(11-20) ordered Sn0.25Ge0.75 surface in R-3, No. 148, 5.2 Å thin film / DFT (r2SCAN) / avg. NN distance r_NN: 2.584 Å / z_max − z_min of the slab's atomic positions: 4.638 Å / minimum distance between any two atoms: 2.458 Å
SiSTe in P21/c, No. 14, two-dimensional (2D) nanosheet, layer count 1 / HSE06+D3 / avg. NN distance r_NN: 2.256 Å / out-of-plane distance between the outermost atoms: 3.871 Å / a-axis lattice constant: 6.741 Å / b: 7.850 Å
Fr2WBr6, (111) film, about 12 Å thick (on the ordered crystal's own axes), with Cl for the outermost Br / DFT (PBEsol) / avg. NN distance r_NN: 2.709 Å / out-of-plane distance between the outermost atoms: 8.896 Å / substituent–host nearest-neighbor distance in the film: 2.367 Å
(010) Cd3Se2Te surface in Cc, No. 9, 3.8 Å thin film / hybrid DFT (HSE06) / avg. NN distance r_NN: 2.616 Å / z_max − z_min of the slab's atomic positions: 2.364 Å / minimum distance between any two atoms: 2.584 Å